DFT results

1. InGaZnO₄ in the amorphous phase, Zn atom (bonded to 4 O; 3.21 Å from the defect) at an O vacancy holding one H (charge -1; as H on metal; the missing O was bonded to 1 Ga and 2 Zn; nearest metals Ga at 1.7 Å, Zn at 1.9 Å, Zn at 2.1 Å, Ga at 3.2 Å and Ga at 3.6 Å): LAK on r2SCAN geometries (remark: such values missed their lab check; a learned potential made the glass; it may ionize in a larger cell; metals trap two of the electrons, and in HSE06 such forms are almost never as stable as charge +1) ⁶⁷Zn NMR quadrupolar coupling parameter C_Q -18.6 MHz